Simulation summary

* Ca1 Sn2 (space group P-3m1), uniaxial [11-20] strain of +4.5%: PET-OMat-S (machine-learned potential) E(ε) − E(0) 5.570 meV per atom, σ (uniaxial, tension positive) 1.143 GPa
* Br1 I1 Pb1 (space group R-3m): r²SCAN+D3(BJ) (remark: without LO-TO splitting) highest Γ-point phonon frequency 134 1/cm